formula  system  method  remark  In 3d binding energy relative to the average for indium in the defect-free film [eV]
InGaZnO₄ quenched into the amorphous state at 3 K ps⁻¹  In atom (neighbours O at 2.01, 2.03 and 2.16 Å; H at 1.84 Å; nearest metal Zn at 3.27 Å; 1.84 Å from the defect) at an O vacancy holding two H (charge +2; as one H on metal and a hydroxyl; the missing O was bonded to 2 In and 1 Zn; nearest metals In at 2.1 Å, Zn at 2.1 Å, In at 2.2 Å, Ga at 2.9 Å and Zn at 3.4 Å)  HSE06 ΔSCF on r2SCAN geometries  not checked against measurements; a learned potential made the glass; without the cell's charged background, about 0.2 eV higher per unit of positive charge  0.42